Mn₈N (Fm-3m) was studied in MGGAC, where its D(E) averaged from about 0.4 eV below to about 0.4 eV above E_F equals 0.817 states/eV per atom, its electron spin polarization in an energy window around E_F equals -44.69 % and its maximum local spin moment equals 3.832 Bohr magnetons.

Within HSE06 hybrid DFT, a Pt-for-Ni substitution (Pt(Ni)) in PdNiZn₅ (P4/mmm) (on 1 of 4 sublattice sites) is found to have a D(E) averaged from about 0.4 eV below to about 0.4 eV above E_F of 0.263 states/eV per atom.